{"formula": "2H-elemental silicon", "case": "uniaxially strained by +0.5% along [1-100]", "xc": "SCC-DFTB (tight binding)", "calculated minimum direct energy gap [eV]": 1.216, "expt.": "unstrained Si (Fd-3m): smallest direct gap 3.4 eV (298 K, at Γ)"}
{"formula": "zincblende zirconium(IV) carbide", "xc": "MS2", "calculated minimum direct energy gap [eV]": 0.627}